Within r²SCAN+SOC, a Ga₂STe₂(100) slab (space group Imm2) (12.3 Å thick film) (remark: doubtful: it includes the strain energy of another functional's geometry) is found to have a γ_surf of 0.34 J/m².